Calculated properties

With r²SCAN with HSE06 band edges, we obtain for a vacant rhodium site (Va_{Rh}) in Ti2Rh2SbAs [No. 6] (Wyckoff site 1a, (x, y, z) = (0.24, 0, 1.0), atomic chemical potentials minimizing the defect formation energy) (remark: further charges may be stable) a formation energy with Fermi level at valence band top (charge +1) of 1.07 eV and a formation energy with Fermi level at valence band top (charge 0) of 2.21 eV.
With r²SCAN+U+rVV10, we obtain for the RbCrI3 (100) surface [No. 15] (I-terminated, with Rb beneath, from the bulk band edges) an electron affinity of 3.66 eV.
Calculations on a neutral O vacancy in Y2P4O13 [C2221] (site 4b at 0 0.41 0.25, O-rich) with r²SCAN yield a unrelaxed formation energy of 5.42 eV and a change of net moment of 0.0 μB.
Calculations on Mg4Te3S [No. 31] with r²SCAN+rVV10 with HSE06 band edges yield a n type limit below conduction band of -0.18 eV.
Calculations on interstitial fluorine (F_{i}) in Sr6Al7O16F [No. 122] with HSE (remark: further charges may be stable) yield a transition level above valence band (0/-1) of 0.79 eV and a transition level below conduction band (0/-1) of 4.47 eV.
Calculations on a (310)-oriented surface of Bi2(SeO3)2(SeO4) [No. 15] (Bi-terminated, with BiO3 beneath, from the bulk band edges) with HSE yield an ionization potential of 7.36 eV.
With r²SCAN with HSE06 band edges, we obtain for interstitial Hf in Hf3ZrO8 [P-1] a transition level above valence band (+1/0) of 4.37 eV, a transition level below conduction band (+1/0) of 1.14 eV, a transition level above valence band (0/-1) of 5.01 eV, a transition level below conduction band (0/-1) of 0.50 eV, a transition level above valence band (-1/-2) of 5.10 eV and a transition level below conduction band (-1/-2) of 0.41 eV.
Calculations on magnesium on the aluminum site (Mg_{Al}) in kyanite (Al2SiO5) [No. 2] (2i site at (0.45, 0.7, 0.7)) with r²SCAN with HSE06 band edges (remark: further charges may be stable) yield a unpaired electrons (charge 0) of 1 and a unpaired electrons (charge -1) of 0.00.
With r²SCAN, we obtain for the zircon-type LaVO4 (101) surface (La-terminated, with 2 O beneath, from the bulk band edges) an ionization potential of 5.56 eV.
Calculations on a dilute Pd solute in L12 Pt3Ag [Pm-3m] with r²SCAN (remark: it replaces Ag; with a chemical potential of -0.16 eV for the replaced atom) yield a heat of solution from its element of -0.41 eV.
With r²SCAN with HSE06 band edges, we obtain for phosphorus on the zirconium site (P_{Zr}) in monoclinic ZrO2 a transition level above valence band (+1/-1) of 3.21 eV and a transition level below conduction band (+1/-1) of 1.99 eV.
With r²SCAN+rVV10, we obtain for the Er6CoBr10 (001) surface [No. 2] (Br-terminated, with Br and Br beneath) (remark: 4f levels left out) a tensile surface stress averaged over directions of 0.0 N/m.
Calculations on Ta5NbC6 [No. 12] with r²SCAN yield a nearest neighbours (Ta–C) of 2.22 Å and a nearest neighbours (Nb–C) of 2.25 Å.
Calculations on the CaYCuSe2S (001) surface [No. 63] (terminated by half a plane of CaCuS, with Se beneath, from the bulk band edges) with HSE yield an ionization potential of 5.35 eV.
With r²SCAN, we obtain for the Ca2ZnSbN (100) surface [No. 123] (CaZnN-terminated, with CaSb beneath) a work function of 2.60 eV.
With r²SCAN+rVV10, we obtain for AcHICl [No. 160] a volume of 28.4 Å³ per atom.